Simulation summary

| crystal | symmetry | case | functional | remark | result |
|---|---|---|---|---|---|
| monoclinic AlGaSc2O6 | #8 | neutral scandium vacancy defect (6-fold site), 30-atom supercell | GGA-PBEsol | - | net spin magnetisation per cell 3 μ_B; highest spin moment of any atom 0.441 μ_B |
| monoclinic ScBr2Cl | #6 | - | GGA-PBEsol | doubtful | electron band mass 1.18 m₀ |
| trigonal Al2GaNi2 | #156 | - | GGA-PBEsol | - | lattice constant a 3.996 angstrom; lattice parameter c 4.855 angstrom; ρ_calc 5.964 g/cc; ⟨d_NN⟩ 2.413 angstrom; shortest interatomic distance d_min 2.402 angstrom |
| InGaZnO4 | R3m | Pb substituting for Ga, 1 in 4 | DFT-LDA | doubtful | net spin magnetisation per cell 0.000 μ_B; highest spin moment of any atom 0.000 μ_B |
| trigonal NbSSe | #164 | two-dimensional structure, 3 monolayers | DFT-LDA | - | D(E) averaged from about 0.2 eV below to about 0.2 eV above E_F 0.886 states/eV per atom |
| monoclinic SnZrHf2O8 | #8 | - | SevenNet-l3i5 (machine-learned potential) | - | ΔE_f -3.0 eV atom⁻¹ |
| orthorhombic Fe2BaOS2 | #59 | (100) face, 3.8 Å thin film | GGA-PBEsol | - | VBM depth below vacuum 4.2 eV |
| Ba3NAs | Pm-3m | - | r²SCAN | - | lattice constant a 5.412 angstrom |
| monoclinic AlGa3In2P6 | #6 | - | GGA-PBE | - | electron band mass 0.10 m₀ |
| trigonal ZrAsBr | #156 | two-dimensional structure, 5 monolayers | PBE+D3(BJ) | doubtful | E_vac − E_F 6.0 eV |
| hexagonal AgCaAs | #194 | (11-20) face, 11.1 Å thin film | PET-MAD-S 1.6 (machine-learned potential) | - | surface energy γ 0.9 J m⁻² |
| SnCuO2 | P4mm | sheet, 1 layer | PBE+U | doubtful | E_vac − E_F 5.1 eV |
| trigonal Zn3Cd3S4Se2 | #156 | neutral zinc vacancy defect (site 3 of 3), 36-atom supercell | GGA-PBEsol | - | average outward movement of the atoms coordinating the defect site -0.108 angstrom; largest displacement magnitude among host-lattice atoms 0.246 angstrom |
| orthorhombic VTa2CN2 | #38 | (010) face, 4.5 Å thin film | MACE-MPA-0 (machine-learned potential) | - | surface energy γ 3.0 J m⁻² |
| monoclinic MoWP2As2 | #8 | tellurium replacing arsenic (5-fold site), dopant: Te, 25% | rSCAN | - | D(E) averaged from about 0.4 eV below to about 0.4 eV above E_F 0.292 states/eV per atom |
| Ga3Al3P5As | P1 | Pb substituting for Al (next to 2 As and 2 P), 1 in 6 | GGA-PBEsol | doubtful: it includes the strain energy of another functional's geometry | substitution energy 2.4 eV |